{"formula": "Y24Al7IrO48", "sg": "P1", "xc": "r²SCAN", "enthalpy of formation [eV per atom]": -3.63}
{"formula": "Ba8La15GaO32", "sg": "R-3m", "case": "no spin", "xc": "HSE06", "enthalpy of formation [eV per atom]": -3.16}
{"formula": "Y3Si5ON9", "sg": "Pbcm", "xc": "r²SCAN", "enthalpy of formation [eV per atom]": -1.76}
{"formula": "Tb5ZnS4", "sg": "I4/m", "xc": "r²SCAN", "enthalpy of formation [eV per atom]": -1.93}
{"formula": "LaGa6", "sg": "P4/nbm", "xc": "r²SCAN", "enthalpy of formation [eV per atom]": -0.41}
{"formula": "Cu7Ge", "sg": "P-6m2", "xc": "r²SCAN", "enthalpy of formation [eV per atom]": 0.01}
{"formula": "Mg11Mn2O13", "sg": "Immm", "xc": "HSE06", "enthalpy of formation [eV per atom]": -2.65}
{"formula": "Pt3ZnB", "sg": "R-3m", "xc": "r²SCAN", "enthalpy of formation [eV per atom]": -0.43}